Calculated properties

SevenNet-l3i5 (machine-learned potential) run on monoclinic Hf3Zr5C4S2O2 (space group #6) finished: S-wave velocity of the polycrystalline material = 2.981 km s⁻¹, θD^el = 411.9 K
DFT-PBEsol run on orthorhombic LaCoPbGeSi (space group #44) finished: S-wave velocity of the polycrystalline material = 2.405 km s⁻¹, θD^el = 293.6 K
DFT-r2SCAN run on triclinic copper nickel vanadium oxide (CuNi3V4O14) (space group #1) finished: S-wave velocity of the polycrystalline material = 2.970 km s⁻¹, θD^el = 421.4 K
DFT-PBEsol run on monoclinic InGa3N3As (space group #8) finished: S-wave velocity of the polycrystalline material = 2.874 km s⁻¹, θD^el = 389.1 K
PET-OMat-S (machine-learned potential) run on ZrSc2Ir6Co3 (space group C2/m) finished: S-wave velocity of the polycrystalline material = 2.663 km s⁻¹, θD^el = 362.6 K
EAM (force field) run on orthorhombic W-Pd-Pt compound WPd2Pt6 (space group #71) finished: S-wave velocity of the polycrystalline material = 1.633 km s⁻¹, θD^el = 222.2 K
MACE-MPA-0 (machine-learned potential) run on monoclinic Ir-Ni-Ru-Cu compound Ir2NiRu5Cu4 (space group #8) finished: S-wave velocity of the polycrystalline material = 2.941 km s⁻¹, θD^el = 412.3 K
PET-OMAD-S (machine-learned potential) run on monoclinic HfSiGe5C7 (space group #8) finished: S-wave velocity of the polycrystalline material = 3.969 km s⁻¹, θD^el = 570.2 K
MACE-MPA-0 (machine-learned potential) run on Cu4ZnCoPb2Se8 (space group Amm2) finished: S-wave velocity of the polycrystalline material = 1.382 km s⁻¹, θD^el = 160.6 K
SevenNet-l3i5 (machine-learned potential) run on orthorhombic Hf-Zr-Au-Ag compound HfZrAu10Ag4 (space group #65) finished: S-wave velocity of the polycrystalline material = 1.104 km s⁻¹, θD^el = 141.5 K
PET-OMAD-S (machine-learned potential) run on monoclinic Mg3ZnCd2S3Se3 (space group #8) finished: S-wave velocity of the polycrystalline material = 2.054 km s⁻¹, θD^el = 237.6 K
DFT-r2SCAN run on monoclinic Y-Cu-Al-Ga compound Y2Cu3AlGa (space group #8) finished: S-wave velocity of the polycrystalline material = 2.587 km s⁻¹, θD^el = 328.2 K